- bare monoclinic HfO2(-111), C atom (in C5HF6O2; bonded to O and 2 C; one of 2 alike) of reacted hexafluoroacetylacetone (enol) (split into C5HF6O2 (on Hf) and H (on O)), coverage 0.76 per nm²: r²SCAN ΔSCF on r²SCAN+rVV10 geometries (remark: not checked against measurements; other products may be lower; less sure, as electrons probably drifted into a level that the hole pulls down) core-level C 1s binding-energy shift (relative to C bonded to O and 2 C in gaseous Hhfac, a mean over 2 such atoms) -1.48 eV, final-state (screening) part of the C 1s shift (relative to C bonded to O and 2 C in gaseous Hhfac, a mean over 2 such atoms) -1.56 eV